Calculated properties

formula & space group & system & theory & remark & result \\
\hline
HfMoAs4 & Cm & (010) surface, 5.0 Å film & PBEsol & - & average distance from each atom to its closest neighbor 2.532 angstrom; slab thickness d between the centres of the outermost atoms 3.648 angstrom; shortest interatomic contact 2.452 angstrom \\
Li$_2$MnCoAs$_2$ & No. 115 & (001) facet, 18.7 Å thin film & PBE & doubtful & average distance from each atom to its closest neighbor 2.509 angstrom; slab thickness d between the centres of the outermost atoms 16.49 angstrom; shortest interatomic contact 2.406 angstrom \\
Fe$_3$Ni$_2$ & - & (001)-cut slab, ~13 Å slab cut parallel to {100} of the tetragonal parent structure, with Co occupying the outermost Ni sites & PBEsol & - & average distance from each atom to its closest neighbor 2.404 angstrom; distance between the outermost atomic planes 11.70 angstrom; separation between a replacement atom and the closest atom in the rest of the thin film 2.370 angstrom \\
NbSn$_2$ & No. 70 & (010) facet, 7.4 Å thin film & PBEsol & - & average distance from each atom to its closest neighbor 2.811 angstrom; slab thickness d between the centres of the outermost atoms 6.008 angstrom; shortest interatomic contact 2.743 angstrom \\
ZrNbCN & P3m1 & (11-20) surface, 4.7 Å film & PBEsol & - & average distance from each atom to its closest neighbor 2.064 angstrom; slab thickness d between the centres of the outermost atoms 3.094 angstrom; shortest interatomic contact 2.005 angstrom \\
AlSb & - & (100)-cut slab, approx. thickness 14 Å, Bi instead of the outermost Sb & PBE & - & average distance from each atom to its closest neighbor 2.864 angstrom; distance between the outermost atomic planes 11.96 angstrom; separation between a replacement atom and the closest atom in the rest of the thin film 2.887 angstrom \\
CuTiSn & P63mc & (10-10) surface, 3.8 Å film & PBE & - & average distance from each atom to its closest neighbor 2.710 angstrom; slab thickness d between the centres of the outermost atoms 2.811 angstrom; shortest interatomic contact 2.598 angstrom \\
TiTaSi$_4$ & No. 22 & (110) facet, 4.1 Å thin film & PBEsol & - & average distance from each atom to its closest neighbor 2.502 angstrom; slab thickness d between the centres of the outermost atoms 2.320 angstrom; shortest interatomic contact 2.462 angstrom \\
NbS$_2$Cl$_2$ & No. 12 & two-dimensional structure, thickness 1 layer & PBE+D3(BJ) & - & average distance from each atom to its closest neighbor 2.329 angstrom; distance between the outermost atomic planes 4.069 angstrom; lattice parameter a 6.216 angstrom; b-axis lattice constant 11.05 angstrom \\
Heusler TiFe2Sn & Fm-3m & (110) surface, 6.3 Å film & PBEsol & - & average distance from each atom to its closest neighbor 2.529 angstrom; slab thickness d between the centres of the outermost atoms 4.802 angstrom; shortest interatomic contact 2.482 angstrom \\
GaAlO$_3$ & No. 148 & (11-20) facet, 4.9 Å thin film & PBE & - & average distance from each atom to its closest neighbor 1.845 angstrom; slab thickness d between the centres of the outermost atoms 4.250 angstrom; shortest interatomic contact 1.764 angstrom \\
TiRuGe & - & (001)-cut slab, thickness ≈ 12 Å, indices referred to the ordered cell, W substituted for the outermost Ti & PBEsol & - & average distance from each atom to its closest neighbor 2.584 angstrom; distance between the outermost atomic planes 9.992 angstrom; separation between a replacement atom and the closest atom in the rest of the thin film 2.525 angstrom \\